Computed values

With DFT-PBE, we obtain for titanium niobium silicide (TiNbSi4) [Amm2, orthorhombic] an a-axis lattice constant of 3.594 Å, a b lattice parameter of 3.552 Å and a c of 13.80 Å.